With HSE06, we obtain for the Sb(Hg) defect in CdHgZn₂Te₄ (P4̄m2) (site fraction 1/4) (remark: doubtful: it includes the strain energy of another functional's geometry) a substitution energy of 2.56 eV. Calculations on K substituting for Na in NaC2O2 (P21/c) (1 in 8) with PBEsol yield a substitution energy of -0.07 eV. With PBEsol, we obtain for Be substituting for Ru in B2 TiRu (Pm-3m) (1 in 16) a substitution energy of 1.47 eV. Calculations on Pb substituting for Ga in Sr6RhGa2 (P31m) (1 in 6) with HSE06 yield a substitution energy of -0.86 eV. With SevenNet-l3i5 (machine-learned potential), we obtain for the Cl(P) defect (next to 3 Ta and 3 W) in TaW₂MoP₄ (P6̄m2) (site fraction 1/16) a substitution energy of 2.32 eV. Calculations on the Si(N) defect (6-fold site) in Mg₅ZnN₄ (Pmmn) (site fraction 1/16) with r2SCAN (remark: doubtful) yield a substitution energy of 4.34 eV. Calculations on As substituting for P (site 4 of 4) in Zr7P4 (P-1) (1 in 16) with PBEsol yield a substitution energy of 0.55 eV. With LDA, we obtain for the Si(Sb) defect in SnSbTe₃ (P2₁/m) (site fraction 1/8) (remark: doubtful: it includes the strain energy of another functional's geometry) a substitution energy of 0.56 eV. Calculations on the Cd(Al) defect in Y₃AlO₆ (Cmc2₁) (site fraction 1/4) with r2SCAN+rVV10 (remark: doubtful: it includes the strain energy of another functional's geometry) yield a substitution energy of 7.48 eV. Calculations on Sb substituting for S (next to 6 Sr) in Sr4PbS5 (I4/mmm) (1 in 25) with r2SCAN+rVV10 yield a substitution energy of 4.53 eV. Calculations on the Mg(Mn) defect in Mn₂Fe₂Co (I4/mmm) (site fraction 1/10) with PBEsol yield a substitution energy of 1.17 eV. With r2SCAN, we obtain for Au substituting for Cd in Cd2GeAs4 (Pnma) (1 in 8) a substitution energy of 0.72 eV. Calculations on the In(Al) defect in Ni₄AlGe (Pmc2₁) (site fraction 1/4) with OFR2 (remark: doubtful: it includes the strain energy of another functional's geometry) yield a substitution energy of 1.57 eV. Calculations on the Ti(Ru) defect in Ru₂Al₃ (I4/mmm) (site fraction 1/10) with HSE06 (remark: doubtful: it includes the strain energy of another functional's geometry) yield a substitution energy of 1.38 eV. Calculations on the Ti(Ca) defect (site 1 of 3) in Ca₆Si₂O (P2₁/c) (site fraction 1/24) with r2SCAN+D3(BJ)-ATM (remark: doubtful: it includes the strain energy of another functional's geometry) yield a substitution energy of 1.55 eV. Calculations on Pt substituting for Li (site 3 of 3) in β-Li3TaO4 (C2/c) (1 in 12) with HSE06 yield a substitution energy of 6.49 eV.